YMgAl (P-62m, hexagonal), holes | r²SCAN + SOC (remark: The undoped crystal's own electrons and holes change the coefficient by 10 μV/K or more up to 10²¹ per cm³ at 300 K, up to 10²¹ at 600 K and up to 10²¹ at 900 K, and the second set's often at heavier doping and lower temperature too. Those values, of which some even have their sign reversed, hang on the overlap, and on giving electrons and holes the same relaxation time. r2SCAN can close a real gap. HSE06 gives these bands no gap) | maximum power factor divided by relaxation time at 300 K: 1.8 ×10¹⁰ W/(m K² s) | maximum power factor divided by relaxation time at 600 K: 4.1 ×10¹⁰ W/(m K² s) | maximum power factor divided by relaxation time at 900 K: 4.1 ×10¹⁰ W/(m K² s)
Mg4Te3Se (P-4m2, tetragonal), conduction electrons | HSE06 + SOC | peak τ-scaled power factor σS²/τ at 600 K under the constraint abs(S) ≥ 100 μV K⁻¹: 5.1 ×10¹⁰ W/(m K² s) | peak τ-scaled power factor σS²/τ at 900 K under the constraint abs(S) ≥ 100 μV K⁻¹: 10 ×10¹⁰ W/(m K² s)
double perovskite Sr2YSbO6, holes | HSE06 + SOC (remark: The holes are so heavy that they may hop rather than move in bands, which the calculation assumes) | thermopower S with 1e+18 carriers/cm³ at 300 K: 786 μV/K | thermopower S with 1e+19 carriers/cm³ at 300 K: 588 μV/K | thermopower S with 1e+20 carriers/cm³ at 300 K: 390 μV/K | thermopower S with 1e+21 carriers/cm³ at 300 K: 199 μV/K
LaTa7O19 (P-6c2, hexagonal) | r²SCAN | frequency of the most intense Raman mode: 95 cm^-1 | area percentage of the strongest Raman peak: 18 | scattering efficiency of the most intense Raman band: 230 ×10⁻⁹ per cm per sr | combined scattering efficiency of all Raman-active modes: 1300 ×10⁻⁹ per cm per sr | average electronic dielectric constant: 5.12
RuAsP (Pmn2_1, orthorhombic), conduction electrons | r²SCAN + SOC (remark: The undoped crystal's own electrons and holes change the coefficient by 10 μV/K or more up to 10¹⁹ per cm³ at 600 K and up to 10²⁰ at 900 K, and the second set's often at heavier doping and lower temperature too. Those values hang on the gap, and on giving electrons and holes the same relaxation time. r2SCAN usually makes a gap too narrow. HSE06 gives these bands a gap of 0.95 eV) | thermopower S with 1e+18 carriers/cm³ at 600 K: -215 μV/K | thermopower S with 1e+19 carriers/cm³ at 600 K: -406 μV/K | thermopower S with 1e+20 carriers/cm³ at 600 K: -232 μV/K | thermopower S with 1e+21 carriers/cm³ at 600 K: -86 μV/K
Mg2Ga2S5 (P-3m1, trigonal), for T = 300 K | r²SCAN+rVV10 | frequency at which the normalised accumulated lattice thermal conductivity for 100 nm crystallites reaches 50%: 94 cm^-1 | frequency at which the normalised accumulated lattice thermal conductivity for 100 nm crystallites reaches 90%: 174 cm^-1
yavapaiite-type SrGe(PO4)2 (C2/m, monoclinic), conduction electrons | HSE06 + SOC | thermopower S with 1e+18 carriers/cm³ at 900 K: -635 μV/K | thermopower S with 1e+19 carriers/cm³ at 900 K: -438 μV/K | thermopower S with 1e+20 carriers/cm³ at 900 K: -255 μV/K | thermopower S with 1e+21 carriers/cm³ at 900 K: -120 μV/K
Zn4SeS3 (P-43m, cubic) | r²SCAN | gravimetric heat capacity at constant volume (298 K): 0.418 J/g·K